First-principles data

formula & system & functional & remark & energy of removal at the most favourable site found, using surface ligands where any are needed [eV] \\
\hline
initially bare Ag(111), after adsorbing 10.4 I per nm² & removal of one surface atom as AgI(g), 0.86 nm² cell & rev-vdW-DF2//r2SCAN+rVV10 & not checked against measurements; a rebuilt layer, which a real surface needn't reach; an upper bound & 2.11 \\
hydroxylated rutile SnO2(110), with 4.7 terminal OH and 4.7 bridging OH per nm², after replacing 7.0 OH per nm² by F & removal of one surface atom as SnF4(g), 1.29 nm² cell & rev-vdW-DF2//r2SCAN+rVV10 & not checked against measurements; an upper bound; sensitive to the slab's thickness & 6.19 \\
initially clean wurtzite ZnO(10$\bar{1}$0) surface after adsorption of 1.5 HF molecules per nm² & removal of one surface atom as H2O(g), 1.34 nm² cell & rev-vdW-DF2//r2SCAN+rVV10 & not checked against measurements; an upper bound & 1.95 \\
bare W(110) following oxygen adsorption, 21.2 × 10¹⁴ cm⁻² O added & removal of one surface atom as WO(g), 0.85 nm² cell & rev-vdW-DF2//r2SCAN+rVV10 & not checked against measurements; a rebuilt layer, which a real surface needn't reach; an upper bound; this coverage is unstable against its neighbours, or a lower structure was missed & 7.89 \\
clean p(2×2)-reconstructed Si(100) surface with asymmetric (buckled) dimers after uptake of 13.5 Cl atoms/nm² & removal of one surface atom as SiCl4(g), 1.18 nm² cell & HSE06//r2SCAN+rVV10 & not checked against measurements; a rebuilt layer, which a real surface needn't reach; an upper bound & 0.95 \\
restructured β-Ga$_2$O$_3$(010) surface, fluorinated with terminal and bridge-bonded F, onto which 4.4 HF per nm² have been adsorbed & removal of one surface atom as GaF3(g), 1.37 nm² cell & HSE06//r2SCAN+rVV10 & not checked against measurements; a rebuilt layer, which a real surface needn't reach; an upper bound & 2.14 \\
Si$_{0.5}$Ge$_{0.5}$(100)-(2×1), one H per dimer atom, with 4.9 H per nm² then replaced by Cl & removal of one surface atom as GeCl4(g), 1.23 nm² cell & rev-vdW-DF2//r2SCAN+rVV10 & not checked against measurements; an upper bound; one random arrangement of the alloy & 6.33 \\
RuAl (110) surface, bare before adsorption, with 8.0 × 10¹⁴ I atoms/cm² adsorbed & removal of one surface atom as AlI3(g), 1.00 nm² cell & r2SCAN+rVV10 & not checked against measurements; an upper bound; r2SCAN+rVV10's magnetism here may be an artefact & 4.25 \\
AlN(10-10), with one NH2 on each top Al and one H on each top N, after adsorbing 4.3 HCl per nm² & removal of one surface atom as AlCl3(g), 0.93 nm² cell & r2SCAN+rVV10 & not checked against measurements; an upper bound & 4.60 \\
initially bare Ge(100), with buckled dimers (p(2×2)), after adsorbing 3.1 F per nm² & removal of one surface atom as GeF(g), 1.28 nm² cell & rev-vdW-DF2//r2SCAN+rVV10 & not checked against measurements; an upper bound & 3.37 \\
initially bare amorphous InGaZnO4, after adsorbing 7.7 HF per nm² & removal of one surface atom as H2O(g), 1.16 nm² cell & HSE06//r2SCAN+rVV10 & not checked against measurements; a rebuilt layer, which a real surface needn't reach; an upper bound; one patch of a glass that a learned potential made & 0.79 \\
silanol-terminated alpha-cristobalite SiO$_2$ (101) surface (4.9 single OH/nm²) after a HF uptake of 4.9 molecules/nm² & removal of one surface atom as SiF4(g), 1.63 nm² cell & HSE06//r2SCAN+rVV10 & not checked against measurements; an upper bound & 4.58 \\
bare Mo(110) following hydrogen adsorption, 1.2 × 10¹⁴ cm⁻² H added & removal of one surface atom as Mo(g), 0.84 nm² cell & RPBE//r2SCAN+rVV10 & not checked against measurements; an upper bound & 6.98 \\
initially bare Ru(0001), after adsorbing 7.9 O per nm² & removal of one surface atom as RuO4(g), 0.76 nm² cell & RPBE//r2SCAN+rVV10 & not checked against measurements; an upper bound & 6.68 \\
initially bare InP(110), after adsorbing 0.7 HF per nm² & removal of one surface atom as InF(g), 1.47 nm² cell & RPBE//r2SCAN+rVV10 & not checked against measurements; an upper bound & 1.55 \\
initially uncovered monoclinic-phase HfO$_2$ ($\bar{1}$11) facet following adsorption of 10.7 HBr per square nanometre & removal of one surface atom as HfBr4(g), 1.31 nm² cell & r2SCAN+rVV10 & not checked against measurements; a rebuilt layer, which a real surface needn't reach; an upper bound & 2.80 \\
4H-SiC(0001), with one H on each top Si atom, after adsorbing 6.1 HCl per nm² & removal of one surface atom as SiHCl2(g), 0.98 nm² cell & rev-vdW-DF2//r2SCAN+rVV10 & not checked against measurements; a rebuilt layer, which a real surface needn't reach; an upper bound; on the hexagonally stacked one of this polytype's two terraces & 2.61 \\
bare Cu(110) following chlorine adsorption, 2.8 × 10¹⁴ cm⁻² Cl added & removal of one surface atom as Cu(g), 0.72 nm² cell & r2SCAN+rVV10 & not checked against measurements; an upper bound & 4.51 \\
initially bare Al(100), after adsorbing 18.9 F per nm² & removal of one surface atom as AlF3(g), 1.27 nm² cell & rev-vdW-DF2//r2SCAN+rVV10 & not checked against measurements; a rebuilt layer, which a real surface needn't reach; an upper bound & 2.14 \\
HF-treated Al$_2$O$_3$(0001) (alpha phase, bare before treatment, 15.3 molecules adsorbed per nm²) & removal of one surface atom as H2O(g), 1.37 nm² cell & RPBE//r2SCAN+rVV10 & not checked against measurements; a rebuilt layer, which a real surface needn't reach; an upper bound & 1.67 \\
initially bare Pt(111), after adsorbing 7.5 I per nm² & removal of one surface atom as PtI2(g), 0.80 nm² cell & r2SCAN+rVV10 & not checked against measurements; a rebuilt layer, which a real surface needn't reach; an upper bound & 3.52 \\
bare Ni(111) following chlorine adsorption, 6.4 × 10¹⁴ cm⁻² Cl added & removal of one surface atom as Ni(g), 0.62 nm² cell & RPBE//r2SCAN+rVV10 & not checked against measurements; an upper bound; its electronic state is in doubt & 4.59 \\
fluorinated monoclinic ZrO2(001), with 7.5 bridging F per nm², after adsorbing 3.7 HF per nm² & removal of one surface atom as ZrF4(g), 1.07 nm² cell & r2SCAN+rVV10 & not checked against measurements; an upper bound & 5.25 \\
rearranged form of amorphous Si3N4 with NH2 and NH, after adsorbing 6.9 HF per nm² & removal of one surface atom as NH3(g), 1.16 nm² cell & HSE06//r2SCAN+rVV10 & not checked against measurements; a rebuilt layer, which a real surface needn't reach; an upper bound; one patch of a glass that a learned potential made & 0.26 \\
originally bare GaN(10$\bar{1}$0) in which 1.0 N per nm² were replaced by 3 Cl apiece & removal of one surface atom as GaCl3(g), 0.99 nm² cell & HSE06//r2SCAN+rVV10 & not checked against measurements; an upper bound & 4.93 \\
bare 2×1-reconstructed diamond(100), dimers symmetric, following fluorine adsorption to 19.8 × 10¹⁴ cm⁻² & removal of one surface atom as CF3(g), 1.01 nm² cell & rev-vdW-DF2//r2SCAN+rVV10 & not checked against measurements; a rebuilt layer, which a real surface needn't reach; an upper bound; r2SCAN+rVV10's magnetism here may be an artefact; this coverage is unstable against its neighbours, or a lower structure was missed & 0.98 \\
originally bare TiN(100) in which 2.8 N per nm² were replaced by 2 O apiece & removal of one surface atom as TiO2(g), 0.71 nm² cell & r2SCAN+rVV10 & not checked against measurements; a rebuilt layer, which a real surface needn't reach; an upper bound & 6.24 \\
restructured hexagonal La$_2$O$_3$(0001) surface, hydroxylated with OH groups, onto which 6.7 HF per nm² have been adsorbed & removal of one surface atom as LaF3(g), 1.20 nm² cell & r2SCAN+rVV10 & not checked against measurements; a rebuilt layer, which a real surface needn't reach; an upper bound & 6.04 \\
NiAl (110) surface, bare before adsorption, with 26.0 × 10¹⁴ O atoms/cm² adsorbed & removal of one surface atom as AlO(g), 0.92 nm² cell & r2SCAN+rVV10 & not checked against measurements; a rebuilt layer, which a real surface needn't reach; an upper bound & 9.80 \\
bare Ir(111) following iodine adsorption, 7.9 × 10¹⁴ cm⁻² I added & removal of one surface atom as IrI(g), 0.76 nm² cell & rev-vdW-DF2//r2SCAN+rVV10 & not checked against measurements; an upper bound & 6.58 \\
(101) surface of anatase TiO$_2$, initially clean, following adsorption of 3.4 HBr nm⁻² & removal of one surface atom as H2O(g), 1.16 nm² cell & HSE06//r2SCAN+rVV10 & not checked against measurements; an upper bound & 1.28 \\